rhombohedral Ti4FeNi3Pb3Bi [R3m, rhombohedral] by r2SCAN -> D_calc 9.47 g cm⁻³, E_hull (compound itself excluded from the hull) 57 meV atom⁻¹, atomization energy per atom 4.23 eV/atom, D(EF) 0.16 per eV per atom
monoclinic ErY3Cu4Ge4 [Pm, monoclinic] by r2SCAN+rVV10 -> D_calc 7.28 g cm⁻³, E_hull (compound itself excluded from the hull) 3 meV atom⁻¹, D(EF) 0.19 per eV per atom
cubic LiTi3CN3 (100) surface [Pm-3m, cubic] by r2SCAN -> specific surface energy 1.36 J m⁻²
MgMn2Rh2P4 [Cmcm] by r2SCAN+rVV10 -> largest local moment 3.79 μ_B, μ_0M_s 0.00 T, abs(P(EF)) 0.00 %, energy gain of the FM state over the most stable alternative spin configuration -74 meV per magnetic atom
PtBe [P213], (221) surface by r2SCAN -> specific surface energy 1.93 J m⁻²
Ta5Ge [P-4m2] by r2SCAN -> formation energy per atom -0.15 eV/atom
triclinic CsBiSe3 [P-1, triclinic], no spin by r2SCAN -> calculated direct band gap 1.16 eV
orthorhombic Nb2Mn4Ga3C3 [Cmcm, orthorhombic] by r2SCAN -> shear modulus G 100 GPa, Young's modulus E 241 GPa
hexagonal KSrGeNbO6 [P63/mmc, hexagonal] by r2SCAN -> D_calc 5.24 g cm⁻³, E_hull (compound itself excluded from the hull) 49 meV atom⁻¹, atomization energy per atom 5.60 eV/atom
orthorhombic FeF3 (ferric fluoride) [Cmcm, orthorhombic] by r2SCAN+U -> shear modulus G 27 GPa, Young's modulus E 69 GPa
monoclinic CuAs2 [P21/c, monoclinic] by r2SCAN -> shear modulus G 41 GPa, Young's modulus E 104 GPa
rhombohedral LiCa3RuO6 [R-3c, rhombohedral] by HSE06 -> mean atomic volume 11.9 Å3/atom
orthorhombic Ga2WN4 [Pmn21, orthorhombic] by r2SCAN -> mean atomic volume 11.5 Å3/atom
cubic Li11CoGa4 [P-43m, cubic] by r2SCAN -> K0 31 GPa
monoclinic LuAg3Br6 [P2/m, monoclinic] by r2SCAN+rVV10 -> formation energy per atom -1.08 eV/atom
tetragonal CaCoN (104) surface [P42/mmc, tetragonal] by PBEsol -> specific surface energy 1.53 J m⁻²